* CsH2I (space group Pmmn): rVV10 formation energy from the elements -0.92 eV/atom